Computed values

crystal & space group & system & theory & result \\
\hline
Al2PAs & P3m1 & Sn substituting for As, 1 in 9 & MACE-MPA-0 (machine-learned potential) & energy of substitution 1.87 eV \\
(010)-oriented MgZnO₂ surface & Pmc2₁, #26 & film 5.6 angstroms in thickness & r2SCAN & γ_surf 1.36 J/m^2 \\